formula, symmetry, method, formation energy [eV atom⁻¹]
Nb2TaN5, Cmc21, HSE, -1.0
AlW, Fd-3m, AM05, 0.0
CoFe2Pt6Zr3, C2/m, r²SCAN, -0.8
D022 TaNi3, I4/mmm, RPA@r2SCAN, -0.3
CCl4, I-42m, LDA, -0.4
ordered Sc0.875In0.125N, Cmmm, r²SCAN, -1.9
ScCu2Ga, P4/mmm, HSE, -0.2
In3Ga3Sb5P, Cm, GGA-PBEsol, -0.1
CaScZn4, Pmmm, HSE, -0.3
CdSrBa2S4, P2/m, r²SCAN, -2.0
silver aluminum ditelluride, P-4m2, GGA-PBEsol, -0.3
AlGa2NiIr2Ti3, Amm2, SOGGA11, -0.8